DFT results

With r²SCAN+rVV10, we obtain for a Pca2_1 Hf₀.₅Zr₀.₅O₂ (010) slab in vacuum (4 cation layers) ([001] polar axis, Hf and Zr on alternating atomic planes, pristine surfaces) (remark: not checked against measurements; the k-mesh can miss a band edge) an electron affinity measured from the bulk EC to the mean of the two surface vacuum levels of 3.14 eV.

Calculations on a freestanding (100)-oriented antipolar Pbca HfO₂ thin film with a thickness of 6 cation layers (hkl for a 10.0 × 5.2 × 5.0 Å cell, ε_biax = -3%, bare) with r²SCAN+rVV10 (remark: not checked against measurements; it may have no barrier to the lower form; only metastable; the k-mesh can miss a band edge) yield an electron affinity measured from the bulk EC to the mean of the two surface vacuum levels of 3.29 eV.